Computed values

Cl$_6$PaTl in C2/m by HSE06 hybrid DFT => computed band gap 3.93 eV
Pd$_2$Sc$_4$Zn in R$\bar{3}$m by r2SCAN meta-GGA => 3d orbital population per Sc atom (occupied states) 1.8, Sc 3d-band center vs. E$_F$ (occupied states) -1.83 eV, 4d orbital population per Pd atom (occupied states) 9.2, Pd 4d-band center vs. E$_F$ (occupied states) -3.87 eV, 3d orbital population per Zn atom (occupied states) 9.9, Zn 3d-band center vs. E$_F$ (occupied states) -7.34 eV